DFT results

| Crystal | Case | Functional | Remark | l = 0 component of the spin population in the atom's PAW augmentation sphere [electrons] | n_p↑ − n_p↓ within the atomic PAW sphere [electrons] | Atomic d spin population ρ_d within the PAW radius [electrons] |
|---|---|---|---|---|---|---|
| amorphous InGaZnO4 | Zn atom (neighbours O at 1.91, 1.93 and 2.01 Å; nearest metal Zn at 2.90 Å; 2.15 Å from the defect) at an O vacancy with one H 3.5 Å away (charge 0; as H on metal; the missing O was bonded to 1 In, 1 Ga and 2 Zn; the metals nearest to the vacant site are Zn at 1.6 Å, Ga at 2.1 Å, Zn at 2.2 Å, Zn at 2.2 Å and Zn at 3.6 Å) | r2SCAN | a learned potential made the glass; this form is never the stable one in HSE06 | 0.004 | 0.009 | 0.007 |